{"compound": "Mg3Co4Ge3", "space_group": "I4/mmm", "method": "r²SCAN", "ΔE_f [eV atom⁻¹]": -0.18}
{"compound": "Ba3LaCuAs4", "space_group": "Cm", "method": "r²SCAN", "ΔE_f [eV atom⁻¹]": -1.06}
{"compound": "YMgCu4", "space_group": "P63mc", "method": "r²SCAN", "ΔE_f [eV atom⁻¹]": -0.23}
{"compound": "CrS", "space_group": "P21/c", "experiment": "CrS (phase not stated): formation enthalpy = -0.8069 eV/atom (298 K)", "method": "r²SCAN", "ΔE_f [eV atom⁻¹]": -0.88}
{"compound": "MnAlSi2", "space_group": "Cmmm", "method": "r²SCAN", "ΔE_f [eV atom⁻¹]": -0.10}
{"compound": "V12Ni3Ga4N4S", "space_group": "R3", "method": "r²SCAN", "ΔE_f [eV atom⁻¹]": -0.78}
{"compound": "CrRu3Ga2", "space_group": "P-3m1", "method": "r²SCAN", "ΔE_f [eV atom⁻¹]": -0.25}
{"compound": "Y2TaTe5", "space_group": "P-1", "method": "r2SCAN+rVV10", "ΔE_f [eV atom⁻¹]": -1.10}
{"compound": "Rh3F4", "space_group": "P-1", "method": "r²SCAN", "ΔE_f [eV atom⁻¹]": -1.28}
{"compound": "ZrO", "space_group": "P63/mcm", "system": "spin-unpolarized", "method": "r²SCAN", "ΔE_f [eV atom⁻¹]": -2.78}
{"compound": "CdAlGeAs3", "space_group": "I-4", "method": "r2SCAN+rVV10", "ΔE_f [eV atom⁻¹]": -0.28}
{"compound": "FeNbTe", "space_group": "F-43m", "method": "r²SCAN", "ΔE_f [eV atom⁻¹]": 0.09}